RuCuGa2 (P4/mmm, No. 123) by MS1 (remark: doubtful) -> mean Fermi velocity ⟨vF⟩ 5.952 10⁵ m/s
CaCdZn3Se5 (Imm2, No. 44) by r2SCAN meta-GGA -> reciprocal of the direction-averaged inverse hole effective mass 0.786 m_e
AuVO3 (Cm, No. 8) by r2SCAN meta-GGA -> bulk modulus K 68 GPa
BaLaPt4 (F-43m), on the lattice of CaLaPt4 by DFT (PBEsol) -> λep 0.626, electronic mean free path at T = 300 K 4.492 nm
RuCo4Al5 (P4/mmm) by HSE12 -> electronic DOS in a window of about ±0.2 eV centered on the Fermi energy 0.149 states/eV per atom
CaMgO2 (Pmmn) by r2SCAN meta-GGA -> theoretical bandgap 5.1 eV
YNi2Ga2C (P4/mmm, No. 123) by r2SCAN meta-GGA -> volumetric mass density 7.233 g/cm³, nearest-neighbor distance averaged over all atoms 2.234 angstrom, a-axis length 3.950 angstrom, c 5.263 angstrom, average Ni-site bond length (2 nearest neighbors) 1.975 angstrom
W3Ta (R-3m, No. 166) by DFT (PBEsol) -> volume 16 Å^3/atom
CdSnGeZnSe4 (Pm, No. 6) by r2SCAN meta-GGA (remark: without LO-TO splitting) -> highest optical phonon frequency at Γ 237 cm-1
PdPtH6 (R-3, No. 148), +1.6% (10-10) biaxial strain, out-of-plane dimension fixed by r2SCAN meta-GGA -> nearest-neighbor distance averaged over all atoms 1.682 angstrom, shortest Pd nearest-neighbour distance 1.720 angstrom, longest Pd bond length in the first coordination shell 1.726 angstrom
TaRh (P4/mmm, No. 123), with the lattice vectors of TaPt by DFT-LDA -> electronic DOS in a window of about ±0.2 eV centered on the Fermi energy 0.824 states/eV per atom, mean Fermi velocity ⟨vF⟩ 6.289 10⁵ m/s
CdAg2TiS4 (I-4, No. 82) by MACE-MPA-0 (machine-learned potential) -> E_form -0.6 eV/atom